Computed values

Calculations on AsAuSr in P63/mmc, #194 (at the lattice parameters of SrAgAs) with TM yield a computed band gap of 0.0 eV.
Calculations on ordered In0.5Al0.5P0.25As0.75 in P-4m2, #115 (under biaxial strain of -1% in the (110) plane) with HSE12 yield a computed smallest direct gap of 1.978 eV, an energy relative to the unstrained cell of 1.682 meV/atom and a mean in-plane stress, positive in tension of -1.099 GPa.
As measured, Mo2N (phase not stated) has a band gap of 0 eV (a metal, no gap). Calculations on Mo2N in P63/mmc with r²SCAN yield a computed band gap of 0.0 eV.
With r²SCAN, we obtain for Cu2Eu3Mg2P4 in P-3m1, #164 a lowest optical phonon at the zone centre (negative if imaginary) of 57.26 cm⁻¹.
With TM, we obtain for ordered Cs2Se0.5S2.5 in Cm, #8 a volume of 33 Å³/atom.
Calculations on ordered LiAlS0.5Se1.5 in C2, #5 with mTASK yield a computed smallest direct gap of 5.264 eV.
With r²SCAN+D3(BJ)-ATM, we obtain for H4LuY in P4/mmm, #123 (periodic 1/1 multilayer) a formation energy of -0.8 eV/atom.
Calculations on Al4HfNi5 in P4/mmm, #123 with MACE-MPA-0 (machine-learned potential) yield a volume of 13 Å³/atom.